First-principles data

At the rev-vdW-DF2 level, C2H5 adsorbed on Ir(111) precovered with hexafluoroacetylacetonate at 1.9 per nm² (1.61 nm² cell, hfac: hexafluoroacetylacetonate) shows a smallest bond length between C of the adsorbate and Ir of the surface of 2.13 Å, a d_max(C-H) within the adsorbate of 1.11 Å and a d(C–C) in the adsorbate of 1.51 Å.